{"formula": "HfPtS4", "sg": "No. 10", "case": "two-dimensional structure, 1L nanosheet", "xc": "PET-OMat-S (machine-learned potential)", "remark": "doubtful: it includes the strain energy of another functional's geometry", "formation energy [eV per atom]": -0.90}
{"formula": "Sc3AlGa4S12", "sg": "No. 146", "xc": "LDA", "remark": "doubtful: it includes the strain energy of another functional's geometry", "energy of mixing from ScGaS3 and AlGaS3 in the R3c structure [meV/atom]": 4.891}
{"formula": "WMoS4", "sg": "No. 8", "case": "two-dimensional structure, 1L nanosheet", "xc": "PBE", "hole mass (harmonic mean over directions) [m_e]": 2.466}
{"formula": "LaSbTe", "sg": "No. 129", "case": "neutral missing La atom, supercell size: 24 atoms", "xc": "PBEsol", "mean outward shift of the defect site's first shell of neighbours [Å]": -0.021, "largest shift of a host atom [Å]": 0.112}